Simulation summary

compound; symmetry; case; method; formation energy E_f [eV]
WIrO6; P4/mmm; neutral W-on-Ir antisite, 32-atom cell, from the pure elements; PBEsol; -6.48